formula; symmetry; functional; formation energy per atom [eV atom⁻¹]
Zr8Ge3Si12P; Pmm2, No. 25; r²SCAN; -0.7